Crystal  Space group  Method  Result
Cr4AlSiC2  P-6m2  r2SCAN  Bader volume averaged over Cr sites 10.0 Å³; Bader volume averaged over Al sites 13.6 Å³; Bader volume averaged over Si sites 15.2 Å³; Bader volume averaged over C sites 9.5 Å³
Y8Te4Se3S  R-3m  r2SCAN+rVV10  N(EF) with SOC 0.32 per eV per atom